First-principles data

DFT (PBEsol) gives a neutral Pd vacancy in TiPdNi4 in F-43m (24-atom cell) a density of states N(E) averaged over approximately E$_{F}$ ± 0.4 eV of 1.068 states/eV per atom. DFT-LDA gives substitutional Ag on the Pt site in FeSi-type PtAl (1 in 16) a density of states N(E) averaged over approximately E$_{F}$ ± 0.4 eV of 0.131 states/eV per atom. r2SCAN meta-GGA predicts that TaMo in P4mm has a density of states N(E) averaged over approximately E$_{F}$ ± 0.4 eV of 0.672 states/eV per atom. BEEF-vdW gives substitutional Pb on the Zr site in rhombohedral Zr$_{6}$BI$_{12}$ in R$\bar{3}$ (1 in 12) (remark: doubtful: the average over energy may be far from the value at the Fermi level itself, and can even change the other way) a density of states N(E) averaged over approximately E$_{F}$ ± 0.4 eV of 0.140 states/eV per atom. HSE06 hybrid DFT gives Co substituting for Pd in SrPdAs in P63/mmc (1 in 8) (remark: doubtful) a density of states N(E) averaged over approximately E$_{F}$ ± 0.4 eV of 0.246 states/eV per atom. BEEF-vdW gives substitutional Si on the Al site (13-fold site) in tetragonal Ti$_{2}$RuNi$_{2}$Al$_{5}$ in P4/mmm (1 in 20) a density of states N(E) averaged over approximately E$_{F}$ ± 0.4 eV of 0.599 states/eV per atom. r2SCAN meta-GGA predicts that tetragonal Sr$_{2}$Pt$_{4}$PdGa$_{3}$ in P$\bar{4}$m2 has a density of states N(E) averaged over approximately E$_{F}$ ± 0.4 eV of 0.411 states/eV per atom. r²SCAN+SOC gives tetragonal Ta$_{3}$Nb$_{2}$ in I4/mmm a density of states N(E) averaged over approximately E$_{F}$ ± 0.4 eV of 1.336 states/eV per atom. r2SCAN meta-GGA predicts that neutral H in an interstitial position in rhombohedral Sc$_{2}$PBi in R$\bar{3}$m (28-atom cell) has a density of states N(E) averaged over approximately E$_{F}$ ± 0.4 eV of 0.316 states/eV per atom. r²SCAN+D3(BJ)-ATM predicts that Bi substituting for Ge in Nb4AlGeC2 in P-6m2 (11.1% Bi) has a density of states N(E) averaged over approximately E$_{F}$ ± 0.4 eV of 0.399 states/eV per atom. r²SCAN-L gives a neutral vacant Nb site (site 1 of 4) in trigonal TaNb$_{2}$CN$_{2}$ in P3m1 (48-atom cell) a density of states N(E) averaged over approximately E$_{F}$ ± 0.4 eV of 0.318 states/eV per atom. HSE06 hybrid DFT gives Ba substituting for Ca in CaPd2Sb in Pnma (1 in 8) a density of states N(E) averaged over approximately E$_{F}$ ± 0.4 eV of 0.223 states/eV per atom. DFT (PBEsol) predicts that substitutional P on the As site (next to 6 Zr) in trigonal HfZrSbAs in P$\bar{3}$m1 (1 in 8) has a density of states N(E) averaged over approximately E$_{F}$ ± 0.4 eV of 0.288 states/eV per atom. DFT (PBEsol) gives a neutral vacant S site (site 2 of 3) in rhombohedral Co$_{3}$NiAs$_{3}$S$_{5}$ in R3 (24-atom cell) a density of states N(E) averaged over approximately E$_{F}$ ± 0.4 eV of 0.411 states/eV per atom. r2SCAN meta-GGA gives tetragonal Mg$_{9}$In$_{2}$Al in P4/mmm a density of states N(E) averaged over approximately E$_{F}$ ± 0.4 eV of 0.376 states/eV per atom. optB88-vdW predicts that substitutional In on the Mg site in cubic MgRh$_{2}$ in Fd$\bar{3}$m (1 in 8) has a density of states N(E) averaged over approximately E$_{F}$ ± 0.4 eV of 1.009 states/eV per atom.